Simulation summary

When PbSn4Se5 (space group R-3m, No. 166) is calculated with DFT-PBEsol, the volume is 26.7 Å³/atom.
We ran DFT (LDA) on MgBeSi2As4 (space group I-4, No. 82) (under biaxial strain of -1% in the (001) plane) and found that its volume is 20.4 Å³/atom.
When CoPtCu2Al4 (space group P4mm, No. 99) is calculated with DFT-PBEsol (remark: without LO-TO splitting), the top zone-centre optical mode is 375 cm⁻¹.
When Fe3GaSn2 (space group P6/mmm, No. 191) is calculated with MACE-MPA-0 (machine-learned potential) (remark: not the ground state), the E_f is -0.04 eV atom⁻¹.
When B-Ta2O5 (+2% biaxial (100) strain at constant perpendicular cell length) is calculated with DFT-HSE06, the avg. NN distance rNN is 1.890 Å, the minimum distance from O to its nearest neighbors is 1.828 Å and the largest O–ligand distance in the first coordination shell is 2.197 Å.
We ran DFT-PBEsol on Ga2AlAs3 (space group Cm, No. 8) and found that its volume is 22.8 Å³/atom.
We ran HISS on Ti4Nb4W4CoCu3 (space group P-43m, No. 215) and found that its calculated band-gap energy is 0.00 eV.
When C8H6Se2 (space group P21/c) (at 4 GPa) is calculated with rVV10 (remark: doubtful: two programs disagree under rVV10), the electron effective mass m* is 1.52 m₀.
We ran DFT-r2SCAN on K5AgO2Te (space group P4/mmm) and found that its bulk modulus B is 24 GPa.
We ran DFT-PBEsol on Mg2TlAl2 (space group P2/m, No. 10) (remark: doubtful) and found that its DOS within ~0.2 eV of EF is 0.355 states/eV per atom.
We ran DD-PBE0 on TlYbS2 (space group P63/mmc, No. 194) (at the lattice parameters of CsYbS2) (remark: 4f levels left out) and found that its calculated smallest valence-to-conduction band gap at the same k-point is 2.892 eV.
When RuSe2 (space group P63/mmc, No. 194) is calculated with rev-vdW-DF2, the bulk modulus B is 50 GPa.